Calculations on AlB₃N₃P [Pmm2, orthorhombic] with PBE+D3(BJ) yield a lowest ω_opt(Γ) (< 0 if imaginary) of 53.39 cm^-1, an average high-frequency dielectric constant of 6.715 and an isotropically averaged refractive index n(λ → ∞) of 2.591.

Calculations on CuTl5Se8 [P-42m] with LDA yield a lowest ω_opt(Γ) (< 0 if imaginary) of 26.53 cm^-1.

Calculations on hcp Ag (-1.5% biaxial strain parallel to (0001)) with PET-OMat-S (machine-learned potential) yield a lowest ω_opt(Γ) (< 0 if imaginary) of 60.58 cm^-1.

Calculations on FeSiAs [F4̄3m, cubic] with LDA yield a lowest ω_opt(Γ) (< 0 if imaginary) of 233.2 cm^-1.